We ran HSE06@PBE on InGa₂N₃ [P6₃mc] (uniaxial strain ε = +2% along [112̄0]) and found that its theoretical band gap is 1.6 eV.
We ran HSE06@PBE on InGaAlP₃ [Cm] (under 1 GPa) and found that its theoretical band gap is 2.2 eV.
When GeSi₂O₆ [C222] is calculated with LDA, the theoretical band gap is 4.6 eV.
When ordered Sc₀.₂₅Ga₀.₅Al₀.₂₅N [P4̄2m] ((001)-plane biaxial strain: +0.5%) is calculated with PBEsol, the theoretical band gap is 2.5 eV.
We ran PBE+rVV10L on BiNbO4 [P2/m] (on the lattice of BiVO4) and found that its theoretical band gap is 0.8 eV. As measured, unstrained BiNbO4 (phase not stated) has a band gap of 3.5 eV.
We ran r²SCAN on ZrC [R3m] and found that its theoretical band gap is 0.9 eV.
When Ag2InGaO4 [C2/m] is calculated with PBEsol, the theoretical band gap is 0.4 eV.
We ran r²SCAN on AuInS₂ [C2/m] and found that its theoretical band gap is 0.0 eV.